Calculated properties

With r²SCAN ΔSCF on r²SCAN+rVV10 geometries, we obtain for an F atom (in F5Mo; bonded to Mo; F-Mo 1.90 Å; one of 4 alike) of the adsorbed product of the step N-H* + MoF6 → N-MoF5* + HF on β-Si3N4(0001) surface with 6.0 NH2 and 6.0 NH groups per nm² (surface coverage 0.67 nm⁻²) (remark: not checked against measurements; the product may have lower forms) a F 1s XPS chemical shift referenced to the F atom bonded to Mo in the free MoF6 molecule of -5.25 eV, an initial-state F 1s chemical shift referenced to Mo-bonded F in the free MoF6 molecule of -4.11 eV and an electronic relaxation part of the fluorine 1s XPS shift, referenced to F attached to Mo in MoF6 vapour of -1.14 eV. With RPBE on r²SCAN+rVV10 geometries, we obtain for Rh adatom on freestanding pristine 1H-MoS2 monolayer, biaxially stretched by 6% (remark: not checked against measurements) a trans-sheet penetration energy barrier measured from the deepest adsorption or binding site of 1.22 eV. With r²SCAN, we obtain for N_O in low-density a-InGaZnO4 (5.53 g/cm³) (charge +1, as N bonded to an O, with O bonded to Zn at 2.12 Å, In at 2.16 Å, and N bonded to Ga at 1.91 Å, In at 2.14 Å, In at 2.26 Å) (remark: a learned potential made the glass) a d_O-N of 1.507 angstrom, a harmonic wavenumber of the highest localised defect vibration (host immobilised) of 816 1/cm, a Bader charge on that O atom of -0.84 e and a Bader charge on that N atom of -0.93 e. Calculations on the uptake of one C6H6O2 molecule by [NbO(OH)3(H2O)2](aq) to produce [NbO(C6H5O2)(OH)2(H2O)](aq) with loss of 2 H2O (ligand, in any protonation state: catecholate) with DLPNO-CCSD(T)/CBS//B3LYP-D4 plus ωB97M-V/SMD solvation with no outer waters (remark: not checked against measurements, and ωB97M-V/SMD's mean absolute error on binding constants is 8.1 log units) yield a log_10 K (25 °C) of 3.4. With DFT-LDA, we obtain for B1-phase Al0.75Sc0.25N with Ge occupying 6.25% of the cation sites and 2.08% of the cation sites vacant for charge compensation (unstressed, disorder represented by a single Al32Sc12Ge3N48 quasirandom cell) (remark: the same calculation in r2SCAN+rVV10 missed its lab check) a relative energy with respect to the wurtzite phase of 77.3 meV per formula unit. Calculations on an ordered monolayer of the alkyne C14H26 (R-C≡CH → RCC* + ½ H2, R = dodecyl) on adsorbate-free Cu(111) surface (surface density 4.55 molecules per nm², 1 in each cell) with optB88-vdW on rev-vdW-DF2 geometries (remark: not checked against measurements) yield a per-molecule reaction energy ΔEr (from the uncoated surface and gaseous reactant, ΔEr < 0 favorable) of -2.01 eV. With r²SCAN+rVV10, we obtain for Pt/1H-MoSe2 free-standing monolayer with one Se2 double vacancy, both Se atoms of a column removed (one Pt atom) (at the transition state for crossing the sheet) (remark: the top is a crossing of two electronic states) an out-of-plane distance from the centre plane of the sheet of 0.43 angstrom, an electrons lost by Pt according to Bader charge analysis of -0.81 e, a distance of closest approach between Pt and Mo atoms of 2.35 angstrom and a deformation energy of the sheet of 3.31 eV. With rev-vdW-DF2, we obtain for Bi/m-HfO2(-111) (single adatom, clean surface) (no chemical reaction with the support) (remark: the same calculation in r2SCAN+rVV10 missed its lab check) an adsorption energy relative to the isolated gas-phase atom (positive = exothermic) of 1.07 eV. Calculations on a carbon interstitial in alpha-Al2O3 (net magnetization 0 μB (q = +4), 1 μB (q = +3), metastable geometry for q = +3) with r²SCAN (remark: the same atoms are lower as another defect; an unsure charge correction; from an extrapolated curve; such values missed their lab check) yield an E_rel (q = +3, from the q = +4 geometry) of 6.06 eV. Calculations on the reaction AlF* + H* → Al* + HF* on Mo(110) with RPBE//rev-vdW-DF2 (remark: this method puts whole depositions too far uphill) yield a ΔrE for separately adsorbed species of 2.41 eV. Calculations on the reaction [C4H10O3P]H* + MoOCl4 → [C4H10O3P]MoOCl3* + HCl at a full inhibitor layer of butylphosphonic acid (bound by BuPO3H2 → PC4H10O3* + ½ H2; 5.4 per nm²) on W(110) (clean surface) (1.48 nm² surface unit cell) with optB88-vdW//r²SCAN+rVV10 (remark: not checked against measurements; from a constrained structure, not a true saddle; its electronic state is in doubt) yield a transition-state level, with the zero of energy at the separated reactants of 1.11 eV. With ωB97M-V//ωB97X-D3(BJ), we obtain for the product complex for the gas-phase ligand-exchange reaction TaF5 + Al(CH3)3 → Ta(CH3)F4 + Al(CH3)2F (spin singlet) (remark: not checked against measurements) an enthalpy relative to the separated reactants at 298 K of -145.5 kJ/mol. Calculations on the gas-phase abstraction Mo((CH3)3CN)2(N(CH3)2)2 + H → Mo(CH3C(CH2)(CH3)N)((CH3)3CN)(N(CH3)2)2 + H2 with ωB97M-V//ωB97X-D3(BJ) (remark: this method missed its lab check on activation energies) yield a ΔH‡ (298 K, doublet path, vs. separated reactants) of 39.7 kJ/mol. Calculations on an isolated neutral Y–Os atom pair (lowest state found, head-on (180° c.m. scattering), c.m. energies) with scalar-relativistic r²SCAN (remark: not checked against measurements) yield a minimum internuclear distance at a collision energy of 300 eV of 0.942 angstrom, a minimum internuclear distance at a collision energy of 1000 eV of 0.707 angstrom and a minimum internuclear distance at a collision energy of 3000 eV of 0.519 angstrom. With r²SCAN, we obtain for Ni-substituting Ag at the [001] symmetric tilt Σ5 (310) grain boundary in CsCl-type NiAl (replacing nickel 2.0 Å from the grain-boundary plane, one solute atom for every 0.78 nm²) (remark: not checked against measurements) an E_seg relative to a substitutional site in bulk NiAl (negative if bound) of -0.35 eV. Calculations on an isolated pair of neutral Sn and Ba atoms (lowest electronic state found) with scalar-relativistic r²SCAN yield an E(HOMO) at a distance of 0.35 Å of -2.66 eV, an E(HOMO) at a distance of 0.4 Å of -4.73 eV, an E(HOMO) at a distance of 0.45 Å of -7.44 eV, an E(HOMO) at a distance of 0.5 Å of -7.53 eV, an E(HOMO) at a distance of 0.6 Å of -4.62 eV and an E(HOMO) at a distance of 0.7 Å of -4.52 eV. With optB88-vdW//rev-vdW-DF2, we obtain for SiHI adsorbed on Mo/Si-terminated tetragonal MoSi2(110) (remark: the same calculation in rev-vdW-DF2 missed its lab check; some starts fell apart, so it may be short-lived) a ΔEf (vs. SiH4(g), HI(g), H2(g)) of -1.96 eV. Calculations on the scandium–vacancy complex (Sc_Ga–V_N) in GaN (μ_tot(q = +1) = 0 μB, μ_tot(q = 0) = 1 μB) with DD-r²SCAN yield a (0/+1) donor level above the valence band of 2.86 eV and a (0/+1) donor level below the conduction band of 0.83 eV. Calculations on the platinum–tin complex (Pt_Si–Sn_Si) in Si (μ_tot(q = 0) = 0 μB, μ_tot(q = -1) = 1 μB) with HSE (remark: the spin is unsure) yield a (-1/0) acceptor level above the valence band of 0.99 eV and a (-1/0) acceptor level below the conduction band of 0.15 eV. With r²SCAN+rVV10, we obtain for a pseudomorphic Rh overlayer on bare TiN(111)-Ti (remark: this method missed its lab check on wetting; the slab's magnetism may be an artefact) a differential formation energy per atom of monolayer 1, unstrained bulk metal reference (wetting if negative) of -0.92 eV, a layer 2 addition energy per atom, relative to the equilibrium bulk metal of 0.83 eV, a layer 3 addition energy per atom, relative to the equilibrium bulk metal of 0.27 eV, a Δγ = (EML/sub − E_sub − N E_bulk)/A of -1.90 J/m² and a monolayer binding energy per adatom, relative to atoms in vacuum, for the first ML (> 0 if bound) of 6.71 eV. With transition-state theory with Eckart tunneling on PW6B95-D3(BJ)//ωB97X-D3(BJ), we obtain for the gas-phase ligand exchange MoOCl3 + Si2H6 → MoH(O)Cl2 + SiH3SiH2Cl (remark: not checked against measurements) a log10 k at 100 °C (high-pressure limit, k in cm³ molecule⁻¹ s⁻¹) of -22.5, a log10 k at 200 °C (high-pressure limit, k in cm³ molecule⁻¹ s⁻¹) of -20.9, a log10 k at 300 °C (high-pressure limit, k in cm³ molecule⁻¹ s⁻¹) of -19.8 and a log10 k at 400 °C (high-pressure limit, k in cm³ molecule⁻¹ s⁻¹) of -19.0. With RPBE//r²SCAN+rVV10, we obtain for the reaction SiH2(g) + H* → SiH3* (insertion in a surface bond) at a surface Ge atom on Ge(001)-(2×1)-H surface (surface cell area 2.56 nm²) (remark: not checked against measurements; a structure isn't fully relaxed) a product energy referenced to the separated reactants of -2.60 eV. Calculations on the gas-phase dissociative electron attachment e⁻ + SnMe3(SiCl3) → SnMe2(SiCl3) + CH3⁻ with r²SCAN-D4//ωB97X-D3(BJ) (remark: not checked against measurements) yield a thermochemical onset at 0 K of 2.76 eV. With RPBE//r²SCAN+rVV10, we obtain for the reaction O-InMe2* + NH2 → O-InMe(CH2)* + NH3 (hydrogen abstraction by a radical; following O-H* + InMe3 → O-InMe2* + CH4; the grafted In is bonded to one O and one OH of the surface) on α-cristobalite SiO2(101) at a hydroxyl coverage of 4.9 nm⁻² (one OH per silanol Si) (1.63 nm² surface cell) (remark: not checked against measurements) a reaction energy with reactants and products at infinite separation of -0.26 eV, a ΔE_rxn from separated reactants to products still adsorbed on the surface of -0.18 eV and an energy required to desorb the gaseous product of -0.07 eV. Calculations on the aqueous oxidation of the Si-H bond of SiH(SiH3)2-H (a cluster model of silicon) by H2O2 with F⁻ (3 further explicit waters, etchant at 1 mol/L, its parts already together, an alternative to the lowest path found, multistep oxidation) with r²SCAN-D4/SMD//B3LYP-D4 (remark: this method missed its lab check) yield a ΔG‡ at 25 °C (maximum rise in G from the reactants or any prior minimum) of 82.6 kJ/mol. With r²SCAN+rVV10, we obtain for Hf0.5Zr0.5O2 in the polar orthorhombic Pca2_1 structure with Y replacing 12.5% and Ti replacing 6.25% of the cations, charge-balanced by vacancies on 3.12% of the O sites (zero external stress, single Hf13Zr13Y4Ti2O62 SQS cell, concerted ferroelectric switching by O migration across the cation layers via Pbcm) an average anion displacement relative to the cations of 0.765 angstrom and an effective charge per anion over the polarisation reversal path of -2.00 e. With rev-vdW-DF2, we obtain for AlH2I* → AlHI* + H* on Al/Sc-terminated Al3Sc(111) (remark: this method puts whole depositions too far uphill) a ΔrE for separately adsorbed species of -0.39 eV. With r²SCAN+rVV10, we obtain for the reaction Si-OH + NH3 → Si-NH2 + H2O of one molecule with one Si-OH bond in Si36O75H6 model of amorphous SiO2 with a 1:6 OH-to-Si ratio (at one 1.61 Å bond picked for a low transition state, with the attacked Si bonded to 4 O, and the leaving O to 1 H and 1 Si at an angle of 131° to the bond, with the molecule beside it, before it reacts) (remark: the glass is a bond-switching model) a Bader atomic charge Q of the attacked silicon centre of 3.25 e, a Bader charge on the leaving O atom of -1.49 e, a Bader charge of the nitrogen from the molecule of -1.18 e and a net atomic charge of the transferred H from Bader analysis of 0.40 e. With r²SCAN+rVV10, we obtain for wz-AlN:Be,Si with 12.5% Be and 12.5% Si as percentages of all cation sites (unstressed, disorder represented by a single Al36Be6Si6N48 quasirandom cell) a piezoelectrically stiffened longitudinal sound velocity along the c axis of 11.01 km s⁻¹. Calculations on a single HfS2 sheet placed on a single polar sheet of CuInP2S6 (polar layer strained into a √3×√3 on 1×1 coincidence cell at 30° rotation, its side without copper facing HfS2 and its dipole pointing the opposite way) with optB86b-vdW (remark: not checked against measurements) yield a VBM relative to the vacuum level above of -6.488 eV and a conduction-band minimum (CBM) measured from the upper-surface vacuum level of -5.315 eV. Calculations on an O atom (neighbours Ga at 1.84 Å (which has 4 O), Zn at 1.94 Å (4 O), In at 2.03 Å (6 O)) in a-InGaZnO (In:Ga:Zn = 2:1:1) (defect-free, melt-quenched sample 3, broadened by 1 eV, energy scale aligned to the experimental peak of ZnO) with LAK with a full core hole on r²SCAN geometries (remark: such values missed their lab check; a learned potential made the glass) yield an O K-edge absorption threshold (taken at a cross-section of 0.25 Mb) of 532.08 eV, a spectral centroid Ec of the oxygen K-edge absorption in the range 528 to 548 eV of 538.74 eV, an O K-edge XANES peak energy (peak 1 of 2) of 534.4 eV and a position of the 2nd of 2 oxygen K-edge absorption peaks of 538.3 eV. With HSE06 ΔSCF on r²SCAN geometries, we obtain for an In atom (neighbours O at 2.09, 2.13, 2.18, 2.25 and 2.32 Å; nearest metal Zn at 3.34 Å; 2.73 Å from the defect) at an O vacancy (charge +2; the missing O was bonded to 4 In and 1 Zn; nearest metals Zn at 2.2 Å, In at 2.5 Å, In at 2.6 Å, In at 2.7 Å and In at 2.8 Å) in amorphous In-Zn oxide (In:Zn = 5:1) (remark: not checked against measurements; a learned potential made the glass; without the cell's charged background, about 0.2 eV higher per unit of positive charge) a core-electron binding energy shift ΔCEBE of In 3d from the In mean in the defect-free film of 0.50 eV.